Calculated properties

We ran r2SCAN on GdFe4Al8 (space group I4/mmm, #139) and found that its formation energy is -0.37 eV per atom. We ran r2SCAN on Cu13Ge2 (space group P-1, #2) and found that its formation energy is 0.02 eV per atom. We ran r2SCAN on Na3Li3ZnF8 (space group R-3m, #166) and found that its formation energy is -2.94 eV per atom. When Ag15P4S16Cl3 (space group I-43d, #220) is calculated with r2SCAN, the formation energy is -0.33 eV per atom. When PtAg2Au2 (space group P-1) is calculated with r2SCAN, the formation energy is -0.04 eV per atom. When Pd2PtCu3 (space group Cmmm, #65) is calculated with r2SCAN, the formation energy is -0.13 eV per atom. We ran r2SCAN+rVV10 on K2AgCu2Cl6 (space group C2/m, #12) and found that its formation energy is -1.26 eV per atom. When CsGdBeS3 (space group Cmcm, #63) is calculated with r2SCAN+rVV10, the formation energy is -1.80 eV per atom. When CoNi (space group C2) is calculated with r2SCAN, the formation energy is 0.01 eV per atom. When Sc2Mn3Co (space group C2/m, #12) is calculated with r2SCAN, the formation energy is -0.16 eV per atom. When PbCoPuO6 (space group P-31c, #163) is calculated with r2SCAN+U, the formation energy is -1.72 eV per atom. We ran r2SCAN on Sr3Mg8Zn3 (space group Immm) and found that its formation energy is -0.07 eV per atom. When CaAu2Zn3 (space group P6/mmm, #191) is calculated with r2SCAN, the formation energy is -0.48 eV per atom. When CrMnPt6 (space group P-6m2, #187) is calculated with r2SCAN, the formation energy is -0.35 eV per atom. When W2Fe (space group I4/mcm, #140) is calculated with r2SCAN, the formation energy is 0.26 eV per atom. We ran r2SCAN on Ti4CuGe3 (space group I4/mcm, #140) and found that its formation energy is -0.59 eV per atom. When Sr6AsS4 (space group Cmcm, #63) is calculated with r2SCAN+rVV10, the formation energy is -2.08 eV per atom. When EuSn(PO4)2 (space group C2/m) is calculated with r2SCAN, the formation energy is -2.54 eV per atom. When Ag2ZnF6 (space group P2_1/c, #14) is calculated with r2SCAN, the formation energy is -1.68 eV per atom. We ran r2SCAN+rVV10 on SrSnS2 (space group Pmn2_1, #31) and found that its formation energy is -1.45 eV per atom. We ran r2SCAN on Ca2LaCu2Zn2Si4 (space group Immm, #71) and found that its formation energy is -0.51 eV per atom. We ran r2SCAN+U on K2UO2(C2O4)(SO4)·3H2O (space group P-1, #2) and found that its formation energy is -1.75 eV per atom. When YPd2B (space group P6_222, #180) is calculated with r2SCAN, the formation energy is -0.75 eV per atom. When ZnMnS2 (space group P3m1) is calculated with r2SCAN, the formation energy is -1.03 eV per atom.